| Crystal | Symmetry | Case | Theory | Density of states within about 0.2 eV of the Fermi level [states/eV per atom] |
|---|---|---|---|---|
| CoNiGeSi₃ | R3m | (112̄0) surface plane, d_slab = 7.7 Å | DFT (LDA) | 0.445 |
| BaCu₂As₂ | I4/mmm | (100) surface plane, d_slab = 10.5 Å | DFT (LDA) | 0.525 |